DFT results

Q: What does r2SCAN give for Pd2Pt4Ge3 [Amm2] (-1% uniaxial strain along [010])?
A: The density of states within about 0.2 eV of the Fermi level is 0.221 states/eV per atom, the energy relative to the unstrained cell is 0.603 meV/atom and the uniaxial stress, positive in tension is -1.094 GPa.

Task: estimate the PBEsol result for GdMnRuPb2 [No. 119].
Answer: density 11.06 g/cm³, mean distance to the nearest neighbour 2.793 Å, lattice constant a 4.165 Å, lattice constant c 12.59 Å and mean distance from the Pb site to its 5 nearest neighbours 2.726 Å